DFT results

According to scalar-relativistic LDA, the isolated neutral Cl–Sc diatomic system (lowest electronic state found, classical scattering, repulsive part of the potential, vs. center-of-mass energy) (remark: not checked against measurements) has a momentum-transfer cross section (at 100 eV) of 3.31 Å², a momentum-transfer cross section (at 300 eV) of 1.95 Å², a momentum-transfer cross section (at 1000 eV) of 0.903 Å² and a momentum-transfer cross section (at 3000 eV) of 0.397 Å².
At the scalar-relativistic MP2 level, the isolated neutral He–N diatomic system (lowest electronic state found, classical scattering, repulsive part of the potential, vs. center-of-mass energy) (remark: not checked against measurements) shows a momentum-transfer cross section (at 100 eV) of 0.572 Å², a momentum-transfer cross section (at 300 eV) of 0.255 Å², a momentum-transfer cross section (at 1000 eV) of 0.0759 Å² and a momentum-transfer cross section (at 3000 eV) of 0.0184 Å².
At the scalar-relativistic PBE0 level, a single gas-phase pair of neutral Xe atoms (lowest electronic state found, classical scattering, repulsive part of the potential, vs. center-of-mass energy) (remark: the same calculation in r2SCAN missed its lab check on noble gases' repulsion below 80 eV) shows a momentum-transfer cross section (at 100 eV) of 7.04 Å², a momentum-transfer cross section (at 300 eV) of 4.15 Å², a momentum-transfer cross section (at 1000 eV) of 2.22 Å² and a momentum-transfer cross section (at 3000 eV) of 1.16 Å².
At the scalar-relativistic r2SCAN level, the isolated neutral Be–Sn diatomic system (lowest electronic state found, classical scattering, repulsive part of the potential, vs. center-of-mass energy) (remark: not checked against measurements) shows a momentum-transfer cross section (at 100 eV) of 2.48 Å², a momentum-transfer cross section (at 300 eV) of 1.35 Å², a momentum-transfer cross section (at 1000 eV) of 0.591 Å² and a momentum-transfer cross section (at 3000 eV) of 0.245 Å².
According to scalar-relativistic CCSD(T), the isolated neutral Si–Ge diatomic system (lowest electronic state found, classical scattering, repulsive part of the potential, vs. center-of-mass energy) (remark: not checked against measurements) has a momentum-transfer cross section (at 100 eV) of 3.13 Å², a momentum-transfer cross section (at 300 eV) of 1.83 Å², a momentum-transfer cross section (at 1000 eV) of 0.941 Å² and a momentum-transfer cross section (at 3000 eV) of 0.436 Å².
At the scalar-relativistic LDA level, the isolated neutral Te–Re diatomic system (lowest electronic state found, classical scattering, repulsive part of the potential, vs. center-of-mass energy) (remark: not checked against measurements) shows a momentum-transfer cross section (at 100 eV) of 5.65 Å², a momentum-transfer cross section (at 300 eV) of 3.70 Å², a momentum-transfer cross section (at 1000 eV) of 2.13 Å² and a momentum-transfer cross section (at 3000 eV) of 1.20 Å².
At the scalar-relativistic LDA level, the isolated neutral K–Nb diatomic system (lowest electronic state found, classical scattering, repulsive part of the potential, vs. center-of-mass energy) (remark: not checked against measurements) shows a momentum-transfer cross section (at 100 eV) of 4.09 Å², a momentum-transfer cross section (at 300 eV) of 2.47 Å², a momentum-transfer cross section (at 1000 eV) of 1.27 Å² and a momentum-transfer cross section (at 3000 eV) of 0.612 Å².
At the scalar-relativistic CCSD(T) level, the isolated neutral Ca–Sr diatomic system (lowest electronic state found, classical scattering, repulsive part of the potential, vs. center-of-mass energy) (remark: not checked against measurements) shows a momentum-transfer cross section (at 100 eV) of 4.52 Å², a momentum-transfer cross section (at 300 eV) of 2.59 Å² and a momentum-transfer cross section (at 1000 eV) of 1.26 Å².
According to scalar-relativistic Hartree-Fock, the isolated neutral Mn–Se diatomic system (lowest electronic state found, classical scattering, repulsive part of the potential, vs. center-of-mass energy) (remark: not checked against measurements) has a momentum-transfer cross section (at 100 eV) of 3.90 Å², a momentum-transfer cross section (at 300 eV) of 2.38 Å², a momentum-transfer cross section (at 1000 eV) of 1.23 Å² and a momentum-transfer cross section (at 3000 eV) of 0.610 Å².
According to scalar-relativistic Hartree-Fock, the isolated neutral Sn–Pt diatomic system (lowest electronic state found, classical scattering, repulsive part of the potential, vs. center-of-mass energy) (remark: not checked against measurements) has a momentum-transfer cross section (at 100 eV) of 5.76 Å², a momentum-transfer cross section (at 300 eV) of 3.78 Å², a momentum-transfer cross section (at 1000 eV) of 2.18 Å² and a momentum-transfer cross section (at 3000 eV) of 1.22 Å².
According to scalar-relativistic r2SCAN, the isolated neutral Ne–Ir diatomic system (lowest electronic state found, classical scattering, repulsive part of the potential, vs. center-of-mass energy) (remark: not checked against measurements) has a momentum-transfer cross section (at 100 eV) of 3.37 Å², a momentum-transfer cross section (at 300 eV) of 2.05 Å², a momentum-transfer cross section (at 1000 eV) of 1.07 Å² and a momentum-transfer cross section (at 3000 eV) of 0.532 Å².
According to scalar-relativistic CCSD(T), the isolated neutral Cr–Y diatomic system (lowest electronic state found, classical scattering, repulsive part of the potential, vs. center-of-mass energy) (remark: not checked against measurements; a point of its curve is missing; less sure, as one determinant describes the pair poorly) has a momentum-transfer cross section (at 100 eV) of 3.77 Å², a momentum-transfer cross section (at 300 eV) of 2.39 Å², a momentum-transfer cross section (at 1000 eV) of 1.32 Å² and a momentum-transfer cross section (at 3000 eV) of 0.662 Å².
According to scalar-relativistic ωB97M-V, an isolated pair of neutral Sr and W atoms (lowest electronic state found, classical scattering by the repulsive part of the potential, by centre-of-mass energy) (remark: not checked against measurements) has a momentum-transfer cross section (at 100 eV) of 5.05 Å², a momentum-transfer cross section (at 300 eV) of 3.26 Å², a momentum-transfer cross section (at 1000 eV) of 1.85 Å² and a momentum-transfer cross section (at 3000 eV) of 1.02 Å².
At the scalar-relativistic ωB97M-V level, the isolated neutral Ti–As diatomic system (lowest electronic state found, classical scattering, repulsive part of the potential, vs. center-of-mass energy) (remark: not checked against measurements) shows a momentum-transfer cross section (at 100 eV) of 3.82 Å², a momentum-transfer cross section (at 300 eV) of 2.30 Å², a momentum-transfer cross section (at 1000 eV) of 1.15 Å² and a momentum-transfer cross section (at 3000 eV) of 0.576 Å².
At the scalar-relativistic PBE0 level, the isolated neutral I–Pt diatomic system (lowest electronic state found, classical scattering, repulsive part of the potential, vs. center-of-mass energy) (remark: not checked against measurements) shows a momentum-transfer cross section (at 100 eV) of 5.72 Å², a momentum-transfer cross section (at 300 eV) of 3.84 Å², a momentum-transfer cross section (at 1000 eV) of 2.24 Å² and a momentum-transfer cross section (at 3000 eV) of 1.26 Å².
At the scalar-relativistic CCSD(T) level, an isolated pair of neutral Pt and Au atoms (lowest electronic state found, classical scattering by the repulsive part of the potential, by centre-of-mass energy) (remark: not checked against measurements) shows a momentum-transfer cross section (at 100 eV) of 5.80 Å² and a momentum-transfer cross section (at 300 eV) of 3.88 Å².